Computed values

formula  method  remark  energy of the substitutional Si above the most stable state of Si there [eV]  energy of the pair of substitutional Si and a vacancy on Cu sites above the most stable state of Si there [eV]
transgranular (lattice) diffusion of Si in fcc Cu  RPBE  the same calculation in r2SCAN missed its lab check  0.00  0.91